Calculated properties

## polar Pca2_1 Hf0.5Zr0.5O2(001) slab between the Ti faces of two TiN(111) electrodes shorted together, 8-cation-layer single-domain film, chemically ordered alloy, rock-salt TiN electrodes strained to match it, abrupt interfaces, polarization relative to cubic fluorite, O-enriched top interface (1/2 atom added per outermost cation), polarized toward the bottom electrode
TASK on r2SCAN+rVV10 geometries results
remark: the same calculation in HSE06 missed its lab check; the film became distorted at an interface
Φn (P pointing away from the interface): 0.90 eV
φBn at the interface where P points from the film into the electrode: 0.49 eV

## polar Pca2_1 Hf0.5Zr0.5O2(001) slab between the O faces of two RuO2(100) electrodes shorted together, 8 cation planes thick, ordered alloy, rutile RuO2 strained to fit the film, abrupt single-domain model, polarization counted from cubic fluorite, with 1 O removed for each outermost cation at its top interface, polarized away from the top interface
PBEsol on r2SCAN+rVV10 geometries results
remark: the same calculation in HSE06 missed its lab check; an electrode reconstructed; sensitive to spin
Φn (P pointing away from the interface): 1.90 eV
φBn at the interface where P points from the film into the electrode: 1.49 eV
hole Schottky barrier height with polarization pointing away from the interface: 2.13 eV
Φp (P pointing toward the interface): 2.54 eV

## (001)-oriented polar orthorhombic Hf0.5Zr0.5O2 (space group Pca2_1) between short-circuited (110)-oriented molybdenum electrodes, thickness 8 cation planes, ordered alloy, bcc Mo electrodes strained onto the film, abrupt single-domain, P with respect to cubic fluorite, top interface with its first electrode layer replaced by Nb, P directed toward the top
HSE06 band edges on the r2SCAN+rVV10 line-up results
remark: this method missed its lab check
Φn (P pointing away from the interface): 1.98 eV
φBn at the interface where P points from the film into the electrode: 1.60 eV
hole Schottky barrier height with polarization pointing away from the interface: 3.80 eV
Φp (P pointing toward the interface): 4.17 eV